DFT results

HSEsol run on CdCl2-type cadmium bromide, nanosheet, 3-layer stack finished: ionization energy = 8.09 eV
PBEsol run on hexagonal gallium phosphide(10-10), thickness t = 10.0 Å finished: ionization energy = 5.23 eV; vs expt.: GaP (F-43m): ionisation energy 6 eV (approximate)
HSE06@PBE run on Ga2AlAs3, (11-20) film, about 8 Å thick ({110} on the underlying cubic axes), with Sb for the outermost As finished: ionization energy = 4.84 eV
PBEsol run on LiF [Fm-3m], (110) surface, 15.6 Å film finished: ionization energy = 7.19 eV; vs expt.: LiF (Fm-3m): ionisation energy 12 eV (approximate value, top of F 2p valence band)